* BiSbSTe2 in R3m, atomically thin sheet, 1-layer: optB88-vdW (remark: doubtful) IP 5.36 eV